Calculated properties

## H_i in low-density a-InGaZnO4 (ρ = 5.24 g/cm³), mean over sites
HISS + transition-state theory with r2SCAN prefactors results
remark: a learned potential made the glass; not checked against measurements
log10 k_hop(100 °C) in s⁻¹, minimum-Ea H⁺ transfer to a neighbouring O, defect charge +1: 3.5
log10 k_hop(250 °C) in s⁻¹, minimum-Ea H⁺ transfer to a neighbouring O, defect charge +1: 6.2
log10 k_hop(400 °C) in s⁻¹, minimum-Ea H⁺ transfer to a neighbouring O, defect charge +1: 7.7